When SmMnSbO in No. 129 is calculated with r2SCAN (remark: 4f moments left out), the total magnetic moment per atom is 0.00 μB/atom.
We ran r2SCAN+rVV10 on MgCd24Be7Se32 in No. 215 and found that its total magnetic moment per atom is 0.00 μB/atom.
We ran HSE06 on LaMoO4 in No. 15 and found that its enthalpy of formation is -2.71 eV per atom.
We ran r2SCAN, against HSE06's band edges on Ga-site Ir in GaTaO4 (gallium orthotantalate) in No. 30 and found that its donor depth below Ec is 2.60 eV, its EA − EV is 4.65 eV and its distance of the deepest charge transition level from the closer band edge is 2.49 eV.
When Zr5Ge2Te2 in No. 64 is calculated with r2SCAN+rVV10, the shear modulus μ is 59 GPa and the elastic modulus (E) is 150 GPa.
When a BaNd2CoO5(013) slab in No. 71 is calculated with HSE06, as a correction to r2SCAN (remark: from the mean of two faces 0.4 eV apart; about 0.4 eV less on a face of like energy; 4f levels left out), the electron affinity (EA) from the HSE06 hybrid functional is 1.64 eV and the HSE06 ionization potential is 4.62 eV.
When the (312) surface of TiRh4 in I4/m is calculated with r2SCAN, the γ_surf is 2.51 J/m².
We ran r2SCAN+U on double perovskite Ba2NiMoO6 and found that its shear modulus μ is 77 GPa and its elastic modulus (E) is 195 GPa.
When ZnMnTeO6 in P-31c is calculated with r2SCAN+U, the total magnetic moment per atom is 0.00 μB/atom.
When an ordered Hf0.75Ti0.25C(100) slab in No. 221 is calculated with RPBE, the non-dissociative N2 adsorption energy with the RPBE functional is -0.11 eV.
We ran r2SCAN+rVV10 on alpha-germanium(II) sulfide and found that its density ρ is 4.13 g/cm3, its energy relative to competing phases is 18 meV atom⁻¹ and its cohesive energy is 3.84 eV per atom. Measurements on it find a density of 4.2 g/cm³ (orthorhombic, B16 type) and a cohesive energy of 3.71 eV per atom (heats of formation).
When Y6TcBi2 in No. 189 is calculated with r2SCAN, the total magnetic moment per atom is 0.00 μB/atom.
When ReCd7In16Ge8As32 in I-42m is calculated with r2SCAN+rVV10, the enthalpy of formation is -0.19 eV per atom.
When ordered Sb2Se2.25S0.75 in No. 2 is calculated with r2SCAN+rVV10, the total magnetic moment per atom is 0.00 μB/atom.
We ran r2SCAN+rVV10 on a Ca2GdO3(10-12) slab in No. 164 and found that its workfunction is 3.21 eV.
When an Y3AsS2(103) slab in No. 71 is calculated with r2SCAN (remark: on (103), next to Y), the r²SCAN co-adsorption energy of adjacent H2O fragments is -1.03 eV.